Crystal & Symmetry & Method & Result \\
\hline
ordered HgBr0.5Cl0.5 & I4mm & r2SCAN+rVV10 & nearest neighbours (Hg–Cl) 2.46 Å; nearest neighbours (Hg–Br) 2.57 Å; nearest neighbours (Hg–Hg) 2.57 Å \\
Nb6W5Fe & Immm & r2SCAN & nearest neighbours (Nb–Fe) 2.76 Å; nearest neighbours (Nb–W) 2.76 Å \\
La6BiP2Se3 & C2/m & r2SCAN+rVV10 & nearest neighbours (La–P) 2.97 Å; nearest neighbours (La–Se) 3.01 Å; nearest neighbours (La–Bi) 3.17 Å \\
Y7Co6Al7 & P4/mbm & r2SCAN & nearest neighbours (Co–Co) 2.28 Å; nearest neighbours (Co–Al) 2.49 Å; nearest neighbours (Y–Co) 2.63 Å; nearest neighbours (Y–Al) 2.96 Å \\
CaSc5Al3 & P6_3/mcm & r2SCAN & nearest neighbours (Sc–Al) 2.79 Å; nearest neighbours (Ca–Ca) 3.14 Å; nearest neighbours (Sc–Sc) 3.14 Å \\
BeBrCl & Ima2 & r2SCAN+rVV10 & nearest neighbours (Be–Cl) 2.03 Å; nearest neighbours (Be–Br) 2.19 Å \\
YPd4CuIn2 & R-3m & r2SCAN & nearest neighbours (Pd–Cu) 2.56 Å; nearest neighbours (Pd–In) 2.73 Å; nearest neighbours (Y–Pd) 2.93 Å \\
TlVW2O8 & P-3m1 & r2SCAN+U & nearest neighbours (W–O) 1.74 Å; nearest neighbours (V–O) 1.99 Å; nearest neighbours (Tl–O) 2.98 Å \\